- monoclinic Li2CO3: r²SCAN electronic contribution to the dielectric constant 2.34, ionic permittivity 2.91, n 1.53, optical birefringence 0.142, reflectance R (hν < Eg) 0.044, electronic polarizability 4.25 Å³ per formula unit [measured: refractive index = 1.43 (monoclinic, at 589 nm, lower of two listed values)]
- CrTiF6 [P-1]: r2SCAN+U and HSE06 electronic contribution to the dielectric constant 2.53, ionic permittivity 3.44, n 1.59, optical birefringence 0.059, reflectance R (hν < Eg) 0.052, electronic polarizability 8.07 Å³ per formula unit
- ZrSn3F10 [Cmcm]: r²SCAN (remark: has imaginary modes) electronic contribution to the dielectric constant 3.19, n 1.79, optical birefringence 0.080, reflectance R (hν < Eg) 0.080, electronic polarizability 21.0 Å³ per formula unit, maximum polar-mode LO frequency ωLO 591 1/cm
- TaNbO2N2 [C2/m]: r²SCAN electronic contribution to the dielectric constant 7.26, ionic permittivity 31.8, n 2.69, optical birefringence 0.263, reflectance R (hν < Eg) 0.210, electronic polarizability 13.1 Å³ per formula unit
- K2SiP2 [Ibam]: HSE06 electronic contribution to the dielectric constant 4.89, n 2.21, optical birefringence 0.450, reflectance R (hν < Eg) 0.142, electronic polarizability 18.0 Å³ per formula unit
- Ga4Cr2O9 [P-3c1]: r2SCAN+U and HSE06 electronic contribution to the dielectric constant 4.27, ionic permittivity 8.40, n 2.07, optical birefringence 0.019, reflectance R (hν < Eg) 0.121, electronic polarizability 18.1 Å³ per formula unit
- Sc3TaO7 [C2221]: HSE06 electronic contribution to the dielectric constant 4.31, n 2.08, optical birefringence 0.065, reflectance R (hν < Eg) 0.122, electronic polarizability 16.1 Å³ per formula unit
- Na2Te [Fm-3m]: r2SCAN and r2SCAN+rVV10 electronic contribution to the dielectric constant 3.89, ionic permittivity 2.82, n 1.97, optical birefringence 0.000, reflectance R (hν < Eg) 0.107, electronic polarizability 11.1 Å³ per formula unit